* Y₆In₂C in #225, (111) face, film thickness 11.2 Å: HISS theoretical band gap 0.00 eV
* MnPtCu₂ in #123, neutral Pt vacancy (V_{Pt}), simulation box of 32 atoms: PBEsol+DMFT largest lasting moment of a d shell in the paramagnet 3.868 μB, largest instantaneous moment of a d shell 3.962 μB
* TlFeSe₂ in #12, (100) face, film thickness 15.4 Å: HSE06 hybrid DFT (remark: not the ground state; doubtful: it includes the strain energy of another functional's geometry) surface energy 0.09 J/m²
* Ga3NP2 in Imm2, (010) surface, 10.9 Å film: HSEsol ionization energy 5.68 eV
* WO3 in P4/nmm, Hf substituting for W, 1 in 8: r2SCAN meta-GGA lattice constant a 5.383 Å, lattice constant c 3.938 Å, mean distance from the doped site to its 5 nearest neighbours 2.021 Å, change in volume per atom 2.337 %
* MgSO4 in I-4: HSE06 hybrid DFT lattice constant a 5.267 Å, lattice constant c 7.653 Å, density 1.883 g/cm³, mean distance to the nearest neighbour 1.536 Å, shortest distance between two atoms 1.458 Å; vs lab value: MgSO4 (Cmcm): density = 2.93 g/cm³
* Mn₃CrAl₄B₄ in #8: HSE06 hybrid DFT density of states within about 0.4 eV of the Fermi level 0.209 states/eV per atom, energy of mixing from MnAlB and CrAlB in the Cmmm structure -3.397 meV/atom
* Pd₅Au₂Zn₂ in #12, (001) face, film thickness 11.3 Å: vdW-DF3-opt1 work function 5.33 eV